Within r²SCAN0 with 6% exact exchange, RuTeSe (space group P213) (share: 6) is found to have a band gap by r2SCAN0 with 6% exact exchange of 0.90 eV.